DFT results

tetragonal TlNaI2 (P4/mmm) by PBEsol -> theoretical electronic band gap 1.82 eV
trigonal SnGe2Si5 (P3m1), -0.8% biaxial strain in the (0001) plane by PET-OMat-S (machine-learned potential) -> volume per atom 22.6 A^3/atom
trigonal Ga2TeSe (P3m1), -1.6% biaxial strain in the (0001) plane by PBE+D3(BJ) -> volume per atom 26.6 A^3/atom
cubic SrZrFe4 (F-43m), at 8 GPa by revPBE -> total magnetic moment per atom 1.04 Bohr magnetons per atom
orthorhombic InAlPAs (Pmm2), +1.5% biaxial strain in the (001) plane, other dimensions held by GW (G0W0@PBE) -> theoretical electronic band gap 1.58 eV
hexagonal In2GaAlO6 (P-6m2), +0.8% uniaxial strain along [0001] by PBEsol (remark: doubtful) -> direction-averaged hole mass m_h (harmonic mean) 1.832 m0
rhombohedral In2S3 (R-3m) by LDA -> lowest optical phonon frequency at Γ (imaginary shown as negative) -67.89 cm-1
trigonal LaYO3 (P-3m1), +0.5% biaxial strain in the (10-10) plane by PBEsol -> lattice parameter c 11.89 Å, density 6.243 g/cm^3, mean nearest-neighbour (NN) spacing 2.327 Å, shortest Y–X distance (X in the first shell) 2.245 Å, maximum first-shell Y–neighbour separation r_max 2.249 Å, out-of-plane strain normal to (10-10) -0.626 %
trigonal TaWMo2Te8 (P3m1) by rev-vdW-DF2 -> near-Fermi-level density of states (DOS, window half-width ≈ 0.4 eV) 0.272 states/eV per atom
tetragonal SnCuO2 (P4mm) by LDA -> enthalpy of formation -1.01 eV atom⁻¹
rhombohedral Sn3Ge6Si (R3m) by LDA -> volume per atom 24.9 A^3/atom
cubic GeSn7 (P-43m) by GFN1-xTB (tight binding) -> lowest optical phonon frequency at Γ (imaginary shown as negative) 14.30 cm-1
rhombohedral SnSSe (R3m) by PBE+D3(BJ) -> near-Fermi-level density of states (DOS, window half-width ≈ 0.2 eV) 0.264 states/eV per atom, average electron speed at the Fermi level 4.429 10⁵ m/s
trigonal TiMoN2 (P-3m1), at 15 GPa by LAK -> volume per atom 9.7 A^3/atom
1T-SnSe2 (P-3m1) by PET-OMat-S+D3(BJ) (machine-learned potential) (remark: without LO-TO splitting) -> highest optical phonon frequency at Γ 247 cm-1
CaMn2O4 (C2/c) by revPBE -> largest atomic spin magnetic moment 3.072 Bohr magnetons; vs experiment: CaMn2O4 (orthorhombic, Pbcm): ordered moment 3.6 μB (for Mn, 4.2 K)